Computed values

CsYZnTe3 (space group R3m) / an optimally tuned hybrid (PBE-based, with a spin-orbit correction) / min. direct gap minus E$_g$ (optimally tuned hybrid DFT): 0.12 eV